DFT results

We ran rev-vdW-DF2 on the reaction Ru(acac)* → Ru* + acac* on Ru(0001) (acac: acetylacetonate) (remark: this method missed its lab check) and found that its activation barrier from the adsorbed reactant is 0.58 eV.

We ran r²SCAN+rVV10//rev-vdW-DF2 on the reaction MoO* → Mo* + O* on Mo(110) precovered with 10.7 O per nm² (A = 1.12 nm²) (remark: the same calculation in rev-vdW-DF2 missed its lab check on clean surfaces' barriers; the layer rearranges into a higher form than its reference, and a lower one may exist; an adsorbed state may be short-lived; the layer has a lower arrangement that the search missed; the saddle has no imaginary mode on a rigid slab) and found that its activation barrier from the adsorbed reactant is 1.00 eV.

When the reaction Rh(cyclo[CH2CH2CHCHCH2CHCHCH])(EtCp)* → Rh(EtCp)* + cyclo[CH2CH2CHCHCH2CHCHCH]* on Rh(111) is calculated with r²SCAN+rVV10//rev-vdW-DF2 (remark: the same calculation in rev-vdW-DF2 missed its lab check; DFT didn't follow the whole path; the slab's lower magnetic state isn't used), the activation barrier from the adsorbed reactant is 1.03 eV.

We ran r²SCAN+rVV10//rev-vdW-DF2 on cyclo[CH(SiCl)CHCHCHCH](ads) → Cp(ads) + SiCl(ads) on the Si-terminated (111) surface of C54-TiSi2 (remark: the same calculation in rev-vdW-DF2 missed its lab check) and found that its activation barrier from the adsorbed reactant is 0.83 eV.

When C2H6_ads → C2H5_ads + H_ads on silicon-terminated NbSi2(10-12) is calculated with rev-vdW-DF2 (remark: this method missed its lab check), the activation barrier from the adsorbed reactant is 1.09 eV and the energy of the transition state relative to the gas-phase reactant is 0.86 eV.

We ran optB88-vdW//rev-vdW-DF2 on dissociation of adsorbed Si2 into 2 Si adatoms on the Al-terminated Al3Ti(110) surface (remark: the same calculation in rev-vdW-DF2 missed its lab check) and found that its activation barrier from the adsorbed reactant is 0.26 eV.

We ran rev-vdW-DF2 on MoI3(a) → MoI2(a) + I(a) on the Si-terminated (112) face of the tetragonal polymorph of MoSi2 (remark: this method missed its lab check) and found that its activation barrier from the adsorbed reactant is 0.01 eV.

We ran rev-vdW-DF2 on the surface reaction Ta(NH3)Cl5* → TaCl5* + NH3* on the N termination of ε-phase TaN(10-11) (remark: this method missed its lab check; the barrier may be far too high, as the path may not begin at the reactant's lowest pose; only an estimate, as no saddle converged) and found that its activation barrier from the adsorbed reactant is 0.49 eV.

We ran r²SCAN+rVV10//rev-vdW-DF2 on the reaction Al(iPr-amd)I* → AlI* + iPr-amd* on Al/Ni-terminated NiAl(110) (iPr-amd: N,N'-diisopropylacetamidinate) (remark: the same calculation in rev-vdW-DF2 missed its lab check; a bond is so stretched that an adsorbate may be little more than its pieces; the saddle has no imaginary mode on a rigid slab; the barrier may be far too high, as the path may not begin at the reactant's lowest pose; DFT didn't follow the whole path) and found that its activation barrier from the adsorbed reactant is 1.29 eV.

We ran optB88-vdW//rev-vdW-DF2 on Al(CH3CH(CH2)CH3)3Cl* decomposition to Al(CH3CH(CH2)CH3)3* + Cl* on the Al termination of Al3Ta(110) (remark: the same calculation in rev-vdW-DF2 missed its lab check) and found that its activation barrier from the adsorbed reactant is 0.46 eV.

When the reaction AlH2F* → AlH2* + F* on Al-terminated RuAl(100) is calculated with rev-vdW-DF2 (remark: this method missed its lab check), the activation barrier from the adsorbed reactant is 0.77 eV and the energy of the transition state relative to the gas-phase reactant is -1.60 eV.

When OH(ads) → H(ads) + O(ads) on Ir(111) with 9.7 O atoms per nm² preadsorbed (A = 1.03 nm²) is calculated with optB88-vdW//rev-vdW-DF2 (remark: the same calculation in rev-vdW-DF2 missed its lab check on clean surfaces' barriers; the layer rearranges into a higher form than its reference, and a lower one may exist; the barrier may be too high, as the path starts above the reactants' lowest state; the search may have missed a lower arrangement of the layer), the activation barrier from the adsorbed reactant is 1.75 eV and the reverse activation barrier from the separately adsorbed products is 0.82 eV.

We ran r²SCAN+rVV10//rev-vdW-DF2 on the reaction CHCC* → CH* + C2* on W(110) (remark: the same calculation in rev-vdW-DF2 missed its lab check) and found that its activation barrier from the adsorbed reactant is 0.34 eV.

We ran optB88-vdW//rev-vdW-DF2 on the elementary step CHCC* → CH* + C2* on CoAl(110) with mixed Al/Co termination (remark: the same calculation in rev-vdW-DF2 missed its lab check; the barrier may be too low, as DFT didn't follow the whole path) and found that its activation barrier from the adsorbed reactant is 0.81 eV.

We ran optB88-vdW//rev-vdW-DF2 on the reaction Mo(N(CH3)2)* → Mo* + N(CH3)2* on Mo/N-terminated β-Mo2N(001) (remark: the same calculation in rev-vdW-DF2 missed its lab check) and found that its activation barrier from the adsorbed reactant is 0.84 eV.

We ran RPBE//rev-vdW-DF2 on the dissociation of adsorbed Al(CH3)I into adsorbed Al(CH3) and I on the Al/Sc-terminated Al3Sc(111) surface and found that its activation barrier from the adsorbed reactant is 0.07 eV.

When breakdown of Al(CH3)3I already adsorbed on copper (111) into Al(CH3)2I* and CH3* is calculated with RPBE//rev-vdW-DF2 (remark: an adsorbate has partly split), the activation barrier from the adsorbed reactant is 0.85 eV.

We ran optB88-vdW//rev-vdW-DF2 on the decomposition of adsorbed Zn(acac) to adsorbed Zn and adsorbed acac on the (0001) surface of cobalt (acac: acetylacetonate) (remark: the same calculation in rev-vdW-DF2 missed its lab check; the saddle is mainly another motion than the bond's breaking) and found that its activation barrier from the adsorbed reactant is 0.45 eV.

We ran optB88-vdW//rev-vdW-DF2 on the reaction cyclo[C(CH2CH3)(SiH)CHCHCHCH]* → cyclo[C(CH2CH3)(Si)CHCHCHCH]* + H* on Ni/Si-terminated NiSi(010) (axes b < a < c) (remark: the same calculation in rev-vdW-DF2 missed its lab check) and found that its activation barrier from the adsorbed reactant is 0.51 eV.

We ran optB88-vdW//rev-vdW-DF2 on the reaction Ti(CH3CH(CH3)O)3(NH2)* → Ti(CH3CH(CH3)O)3* + NH2* on N/Ti-terminated TiN(100) (remark: the same calculation in rev-vdW-DF2 missed its lab check) and found that its activation barrier from the adsorbed reactant is 1.67 eV.

We ran rev-vdW-DF2 on AlCl2I(ads) → AlCl2(ads) + I(ads) on Al-terminated γ-TiAl(110) (remark: this method missed its lab check; the saddle is mainly another motion than the bond's breaking) and found that its activation barrier from the adsorbed reactant is 0.10 eV and its energy of the transition state relative to the gas-phase reactant is -2.02 eV.

When CH2CHCH2* -> CH2CCH2* + H* on RhSi(011) with the MnP structure, Si-terminated, in the b < a < c setting is calculated with optB88-vdW//rev-vdW-DF2 (remark: the same calculation in rev-vdW-DF2 missed its lab check), the activation barrier from the adsorbed reactant is 1.40 eV.

When the reaction cyclo[C(CH3)(SiH3)CHCHCHCH]* → cyclo[C(CH3)(SiH2)CHCHCHCH]* + H* on Sc/Si-terminated ScSi(010) (axes c < a < b) is calculated with rev-vdW-DF2 (remark: this method missed its lab check; the program warned about an electronic state; it probably has a faster way to split), the activation barrier from the adsorbed reactant is 0.32 eV and the energy of the transition state relative to the gas-phase reactant is -1.78 eV.

When dissociation of cyclic CH(SiH3)CHCHCHCH* into (Cp)* + SiH3* on Co/Si-terminated CoSi2(110) is calculated with RPBE//rev-vdW-DF2 (remark: it probably has a faster way to split), the activation barrier from the adsorbed reactant is 2.33 eV and the energy of the transition state relative to the gas-phase reactant is 2.16 eV.